Crystal & Space group & System & Functional & Remark & Isotropic component of the chromium-53 hyperfine tensor [MHz] & Chromium-53 anisotropic hyperfine coupling T (A∥ = a$_{iso}$ + 2T) [MHz] \\
\hline
gallium phosphide (GaP) & - & Cr atom occupying a Ga lattice site (Cr$_{Ga}$), charge 0, spin 3/2, about C3v symmetry, nucleus: Cr with 4 P at 2.36 to 2.38 Å, part of the defect and with the most spin & HSE06 & transition-metal guests' couplings missed their lab check; the orbital term is left out, and may be large & 13.3 & -4.41 \\
rutile GeO2 & P42/mnm & Cr on Ge's site, charge -1, spin 3/2, about D2h symmetry, nucleus: Cr with 6 O at 1.94 to 1.97 Å, part of the defect and with the most spin & DD-PBE0 on HSE06 geometries & transition-metal guests' couplings missed their lab check; the orbital term is left out, and may be large & 30.4 & 0.98 \\